wurtzite gallium nitride in P6_3mc, sulfur-vacancy pair (S(N)–V(N)), charge +1, spin 1/2, about C1 symmetry, nucleus: Ga with 3 N at 1.95 to 1.96 Å and 1 Ga at 2.62 Å, 3.27 Å from the atom with the most spin / PBEsol on HSE06 geometries / quadrupole coupling eQVzz/h of ⁶⁹Ga: 31.0 MHz / net spin on the atom (in its Voronoi cell): 0.091 electrons
beta-Ga2O3 in C2/m, Be on Ga's site, charge +1, spin 1, on the Ga site with 4 O at a mean 1.84 Å, about C1 symmetry, nucleus: Ga with 6 O at 1.92 to 2.15 Å, 2.15 Å from the atom with the most spin, mean of 2 alike / HSE06 (remark: a lower, rearranged state exists) / quadrupole coupling eQVzz/h of ⁶⁹Ga: 27.0 MHz / field-gradient asymmetry η: 0.22 / net spin on the atom (in its Voronoi cell): -0.006 electrons / net s spin on the atom (in its PAW sphere): -0.002 electrons / net p spin on the atom (in its PAW sphere): -0.004 electrons